* Mg2Cd2Zn2Se5S (C2): DFT-r2SCAN calculated band gap 1.90 eV
* Cd3Sb2S4Te2 (R-3m), on the lattice of Ca3Sb2S4Te2: DFT-HSE06 calculated band gap 1.05 eV